## CdAlSbTe (space group R3m)
r2SCAN+rVV10 results
net magnetization: 0.00 μ_B/atom

## NaMg4As3 (space group R-3m)
r²SCAN results
net magnetization: 0.00 μ_B/atom

## CaPtGe2 (space group Immm)
r²SCAN results
net magnetization: 0.00 μ_B/atom

## V2PtN (space group P6_3/mmc)
r²SCAN results
remark: the magnetic order is undecided
net magnetization: 0.00 μ_B/atom

## Sc3CuGa2 (space group P-3m1)
r²SCAN results
net magnetization: 0.00 μ_B/atom

## beta-MnS
r²SCAN results
net magnetization: 0.00 μ_B/atom

## Ti3MoB4 (space group Pm)
r²SCAN results
net magnetization: 0.00 μ_B/atom

## Ti3Nb2C4 (space group C2/m)
r²SCAN results
net magnetization: 0.00 μ_B/atom

## MnCoCuGe2 (space group Pmma)
r²SCAN results
net magnetization: 0.00 μ_B/atom

## olivine-type Mn2SiS4 (space group Pnma)
r²SCAN results
net magnetization: 0.00 μ_B/atom

## Mn3Se2S4 (space group P3m1)
r²SCAN results
remark: the magnetic order is undecided
net magnetization: 1.00 μ_B/atom

## SrCaMgP2 (space group Cmc21)
r²SCAN results
net magnetization: 0.00 μ_B/atom

## Rb2HgSnS4 (space group I-42m)
r2SCAN+rVV10 results
net magnetization: 0.00 μ_B/atom

## Li4Ni3Sn5O16 (space group P1)
r2SCAN+U results
remark: the magnetic order is undecided
net magnetization: 0.14 μ_B/atom

## RbBS2 (space group R-3c)
r2SCAN+rVV10 results
net magnetization: 0.00 μ_B/atom

## Si2(CN2)N2 (space group Aea2)
r2SCAN+rVV10 results
net magnetization: 0.00 μ_B/atom